Simulation summary

1. Sn5Te6 (R-3m, #166): HSE06+D3 (remark: without scattering by electrons; metallic, and in good metals electrons carry most of the heat; the lattice part leaves out scattering by electrons, so may be too high) electronic thermal conductivity at room temperature from the Wiedemann–Franz law (r2SCAN) 6.70 W/m-K, κL,avg (300 K, isotopically pure, BTE, HSE06) 2.67 W/m-K